Computed values

* NaAsF₆ [R3̄]: PBE0@PBE theoretical smallest direct gap 9.024 eV
* MgHg₂Zn₃S₆ [P3m1], P = 2 GPa: DD-RSH-CAM theoretical smallest direct gap 2.423 eV